## Rb₃Y(BO₃)₂ [P3̄m1, No. 164]
DFT-r2SCAN results
average electron effective mass: 0.56 mₑ

## CaZnAsI [R3̄m, No. 166]
r2SCAN+rVV10 results
average electron effective mass: 0.16 mₑ

## ScPSe₂S₂ [P1̄, No. 2]
r2SCAN+rVV10 results
average electron effective mass: 1.10 mₑ

## potassium tetrabromozincate (K₂ZnBr₄) [P2₁, No. 4]
r2SCAN+rVV10 results
average electron effective mass: 0.40 mₑ

## indium chromium selenide (InCrSe₃) [Pnma, No. 62]
r2SCAN+rVV10 results
average electron effective mass: 2.50 mₑ

## barium iron tantalum oxide (Ba₃FeTa₂O₉) [C2/m, No. 12]
r2SCAN+U results
average electron effective mass: 0.93 mₑ

## LuB₆O₉(OH)₃ [R3c, No. 161]
DFT-r2SCAN results
average electron effective mass: 0.71 mₑ

## Li₂(BH₄)(NH₂) [R3̄, No. 148]
DFT-r2SCAN results
average electron effective mass: 0.82 mₑ

## PbO [Aem2]
r2SCAN+rVV10 results
average electron effective mass: 0.32 mₑ

## C₁₀H₁₀N₂S₆Zn [C2/c, No. 15]
r2SCAN+rVV10 results
average electron effective mass: 2.20 mₑ

## rubidium difluorophosphate (RbPO₂F₂) [Pnma, No. 62]
DFT-r2SCAN results
average electron effective mass: 0.55 mₑ

## potassium sodium bismuth oxide (K₂NaBiO₄) [I4̄, No. 82]
DFT-r2SCAN results
average electron effective mass: 0.66 mₑ